According to r²SCAN, Hg3Zn5S5Se3 [P3m1] (-1% biaxial strain in the (0001) plane) has a strain along the (0001) plane normal of 0.708 %. At the SevenNet-0 (machine-learned potential) level, Hf<sub>5</sub>Mn<sub>4</sub>Ru [P4/mmm, tetragonal] shows a formation energy from the elements of -0.32 eV per atom. At the r²SCAN level, Ga<sub>7</sub>NP<sub>3</sub>As<sub>3</sub> [R3m, rhombohedral] (at 4.5 GPa) shows a theoretical VBM–CBM gap of 0.00 eV. According to rev-vdW-DF2, MoSeTe [P-3m1] has a formation energy from the elements of -0.42 eV per atom. At the M05 level, Au2CdSiSe4 [I-42m] shows a theoretical direct band gap of 1.540 eV. According to LDA, Hg3GeO4 [P1] (+1.5% biaxial strain in the (100) plane, other dimensions held) has a hole effective mass m<sub>h</sub>* harmonically averaged over directions of 1.224 m_e. According to r²SCAN, Ga<sub>5</sub>Al<sub>2</sub>Sb<sub>7</sub> [I-4m2, tetragonal] (+1.2% uniaxial strain along [001]) has an average electron effective mass of 0.04 m_e. At the PBEsol level, NbCu7 [Fm-3m] (remark: doubtful: a missing or small moment may come from starting with too little spin, or none) shows a magnetic moment of 0.00 μB per atom.